Simulation summary

According to r2SCAN+rVV10, FeH3C4PO4 (Cc) has a net magnetization of 0.00 Bohr magnetons per atom.
According to DFT-r2SCAN, ScZrTi (P-3m1) has a Sc 3d contribution to N(EF) in states per eV per Sc atom of 0.66, a Zr 4d contribution to N(EF) in states per eV per Zr atom of 0.79 and a Ti 3d contribution to N(EF) in states per eV per Ti atom of 0.79.
According to r2SCAN+SOC, Rb3HBrCl (P21/m) has a valence-band spin splitting of 0.00 meV, a VB spin-splitting coefficient α of 0.00 eV Å, a spin-splitting energy ΔE (CB) of 0.00 meV and a linear spin-splitting coefficient of the conduction band of 0.00 eV Å.
At the DFT-r2SCAN level, LaMgSn6 (P4/mmm) shows an optical reflectivity R at 450 nm of 73 %, an optical reflectivity R at 550 nm of 79 %, an optical reflectivity R at 633 nm of 81 % and an optical reflectivity R at 650 nm of 81 %.
At the DFT-r2SCAN level, Sc2PdGa3 (Fmmm) shows a volume of 17.5 Å3/atom.
According to DFT-r2SCAN, Ta4Mn3Fe (Pmmm) has a number of electrons in occupied 5d states per Ta atom of 4.0, an EF-referenced center of mass of the occupied Ta 5d partial DOS of -2.91 eV, a number of electrons in occupied 3d states per Mn atom of 6.0, an EF-referenced center of mass of the occupied Mn 3d partial DOS of -1.99 eV, a number of electrons in occupied 3d states per Fe atom of 6.9 and an EF-referenced center of mass of the occupied Fe 3d partial DOS of -2.21 eV.
According to DFT-r2SCAN, Cd2BeO3 (Cmc21) has a VB1–VB2 splitting of 0.00 eV.
According to DFT-r2SCAN, Sc3ZrAl8 (P3m1) has a DOS(EF) of 0.50 per eV per atom.
According to DFT-r2SCAN, TaMnNi2 (P4/mmm) has an optical reflectivity R at 450 nm of 58 %, an optical reflectivity R at 550 nm of 59 %, an optical reflectivity R at 633 nm of 55 % and an optical reflectivity R at 650 nm of 56 %.
According to DFT-r2SCAN, Au4Zn2In (Cmcm) has a DOS(EF) of 0.26 per eV per atom.
At the DFT-r2SCAN level, AuP2O6 (C2/c) shows an energy separation to the next valence band of the same spin of 1.22 eV.
At the DFT-r2SCAN level, MgGaSn (I4mm) shows an ε2 at 3 eV excluding the intraband (Drude) term of 8.0 and an ε2 at 5 eV excluding the intraband (Drude) term of 1.6.